Calculated properties

Al3ScSi2Y (Cm) by r²SCAN => shear elastic modulus 72.6 GPa, E-modulus 174 GPa, Poisson ratio (ν) 0.20, density 3.57 g/cc, bulk modulus 96.0 GPa, universal elastic anisotropy (AU) 0.15
CdZnSeS (P3m1) by r²SCAN => shear elastic modulus 21.5 GPa, E-modulus 57.6 GPa, Poisson ratio (ν) 0.34, density 5.00 g/cc, bulk modulus 59.3 GPa, universal elastic anisotropy (AU) 0.31